Computed values

| Formula | Space group | System | Theory | Bader charge of the Ca atom in charge state +1 [e] | Bader charge of the Ca atom in charge state -1 [e] |
|---|---|---|---|---|---|
| cubic La₂O₃ | Ia-3 | Ca at the La position, on the 24d site with 6 O neighbours at a mean 2.45 Å | r²SCAN | 1.57 | 1.59 |